Computed values

* NbMo4 in R-3m: HSE06 lowest optical phonon at the zone centre (negative if imaginary) 214.1 cm⁻¹
* Cd$_{2}$K$_{2}$OSe$_{2}$ in C2/m, No. 12, -1.5% biaxial strain in the (010) plane: PBEsol lowest optical phonon at the zone centre (negative if imaginary) 63.54 cm⁻¹
* LN-type zinc metatitanate, +3% biaxial strain in the (0001) plane: PBEsol lowest optical phonon at the zone centre (negative if imaginary) 110.3 cm⁻¹, mean electronic relative permittivity 6.241, long-wavelength refractive index (mean over directions) 2.498, birefringence (extraordinary less ordinary index) -0.232
* ordered RhCd$_{0.5}$Hg$_{1.5}$ in Cmmm, No. 65, +3% uniaxial strain along [010], other dimensions held: PET-OMat-S (machine-learned potential) lowest optical phonon at the zone centre (negative if imaginary) 42.52 cm⁻¹
* BaRh2Cu in R-3m: PBEsol lowest optical phonon at the zone centre (negative if imaginary) 42.45 cm⁻¹, resistivity from phonons at 300 K (in the basal plane) 38.40 μΩ cm, resistivity from phonons at 300 K (along c) 604.5 μΩ cm, electron-phonon coupling constant λ 0.323, electrons' mean free path at 300 K 5.816 nm
* GeSi$_{2}$ in Imma, No. 74, at 2 GPa: PBEsol lowest optical phonon at the zone centre (negative if imaginary) 94.39 cm⁻¹, mean lattice thermal conductivity at 300 K 44.25 W/(m K), mean lattice thermal conductivity at 300 K with a single isotope of each element 49.07 W/(m K)
* GaZn$_{2}$AgSe$_{4}$ in I-42m, No. 121, +1.2% uniaxial strain along [110]: r²SCAN lowest optical phonon at the zone centre (negative if imaginary) 45.99 cm⁻¹
* chromium(III) nitride (CrN) in P6$_{3}$mc, No. 186: MACE-MPA-0 (machine-learned potential) lowest optical phonon at the zone centre (negative if imaginary) -35.51 cm⁻¹
* ordered Hg$_{0.5}$Zn$_{0.5}$SnAs$_{2}$ in I-4, No. 82: PET-OMAD-S (machine-learned potential) lowest optical phonon at the zone centre (negative if imaginary) 34.86 cm⁻¹
* W$_{2}$Si$_{3}$C$_{5}$ in P3m1, No. 156: HSE06 lowest optical phonon at the zone centre (negative if imaginary) 50.82 cm⁻¹
* InCu in P6/mmm, No. 191: SOGGA lowest optical phonon at the zone centre (negative if imaginary) 55.08 cm⁻¹
* ordered In$_{0.25}$Ga$_{0.75}$Sb$_{0.75}$As$_{0.25}$ in P3m1, No. 156: PBEsol lowest optical phonon at the zone centre (negative if imaginary) 28.95 cm⁻¹, mean lattice thermal conductivity at 300 K 7.359 W/(m K), lattice thermal conductivity across the c axis at 300 K 8.380 W/(m K), lattice thermal conductivity along the c axis at 300 K 5.316 W/(m K), mean lattice thermal conductivity at 300 K with a single isotope of each element 7.433 W/(m K)